formula	space group	theory	K0 [GPa]
cubic perovskite BaSiO3	Pm-3m	MACE-MPA-0 (machine-learned potential)	180
Sc₂CuAgSe₄	Cm	PET-OMat-S+D3(BJ) (machine-learned potential)	58
Rb₂LaBiTe₄	P2/m	PBEsol	27
K2CaMgAs2	P-4m2	PBEsol	27
MgTiIrIn	F4̄3m	PBEsol	148
CuHf₃N₄	Pm3̄m	PBEsol	269
CaAg₂TiS₄	I4̄	PBEsol	59
SrRuNi	Imma	SevenNet-0 (machine-learned potential)	101